Calculated properties

Mn5AlGe2B [#63] | r2SCAN meta-GGA | crystallographic density D_x: 6.71 g/cc | energy relative to competing phases: 80 meV/atom | E_coh: 3.94 eV per atom | N(E_F): 0.45 per eV per atom